Re diffusion along the Σ5 (310)[001] symmetric tilt grain boundary in fcc Ir by r2SCAN (remark: this method missed its lab check) → energy of substitutional Re above the most favourable Re configuration there 0.00 eV, energy of substitutional Re paired with an Ir-site vacancy, relative to the lowest-energy Re state there 1.43 eV, energy of the Re interstitial/interstitialcy relative to the lowest-energy Re configuration there 1.89 eV